Simulation summary

Task: estimate the AM05 result for YAg (Cmcm) (remark: without LO-TO splitting).
Answer: top zone-centre optical mode 160 1/cm

Task: estimate the DFT (r2SCAN) result for Au2AgZn (P4/mmm) (remark: without LO-TO splitting).
Answer: top zone-centre optical mode 170 1/cm